Computed values

Compound	Functional	Initial-state Al-I bond length for the ligand that is lost [angstrom]	Total Wiberg-Mayer bond order to the leaving ligand	Reciprocal of the compliance constant of the bond that breaks [N/m]	q_Bader(leaving ligand) in the reactant [e]	Electronic bond dissociation energy without fragment relaxation [kJ mol⁻¹]
the gas-phase reaction AlI3 → AlI2 + I	PBE0-D3(BJ)	2.451	1.10	178	-0.72	347